Simulation summary

gaseous FeF2(CO)3⁺, sextet, cation of: tricarbonyldifluoroiron
functional: ωB97X-D3(BJ)
remark: a ground state's spin is unsure
max. bond angle C-Fe-F: 118 deg
F–Fe–F angle: 127 deg

gaseous FeF(CO)3⁺, quintet, cation of: tricarbonylfluoroiron
functional: ωB97X-D3(BJ)
max. bond angle C-Fe-F: 113 deg